{"formula": "ordered Ga0.6Al0.4P0.2Sb0.8", "sg": "R3m", "xc": "DFT-r2SCAN", "E_f [eV/atom]": -0.25}
{"formula": "MnAlTe4", "sg": "P2/m", "xc": "rev-vdW-DF2+SOC", "total magnetic moment per atom [Bohr magnetons per atom]": 0.46}
{"formula": "PbO2", "sg": "Pnma", "case": "Ta substituting for Pb, 1 in 8", "xc": "DFT-r2SCAN", "remark": "doubtful", "ΔE_sub [eV]": -7.66}
{"formula": "MgNb2S4", "sg": "Pnnm", "xc": "MACE-MPA-0 (machine-learned potential)", "E_f [eV/atom]": -1.26}
{"formula": "spinel manganese dioxide", "xc": "PBEsol+SOC", "remark": "not the ground state", "total magnetic moment per atom [Bohr magnetons per atom]": 1.00}
{"formula": "KCrS2O8", "sg": "P-3", "case": "substitutional Cl impurity at the O site (4-fold site), substitution level 1/24", "xc": "TASK", "total spin moment per cell [μB]": 10, "maximum site-projected spin moment [μB]": 3.088}
{"formula": "Hf4AlC2Sb", "sg": "P-6m2", "case": "Sn substituting for Sb, 1 in 4", "xc": "DFT-r2SCAN", "cell parameter a [Å]": 3.313, "cell length c [Å]": 14.18, "average distance from the dopant site to its 12 nearest neighbors [Å]": 3.163, "per-atom volume change ΔV/V0 [%]": -0.058}
{"formula": "VW3Ir4", "sg": "Imm2", "xc": "DFT-HSE06", "calculated electronic band gap [eV]": 0.00}